Calculated properties

With counterpoise-corrected MP2/CBS with CCSD(T) correction for pairs, we obtain for (HF)2(H2S)(NH2F)(HOCl) a relative many-body contribution to the interaction energy of 33.8 % and a minimum energy to detach one molecule from the cluster of 29.1 kJ/mol.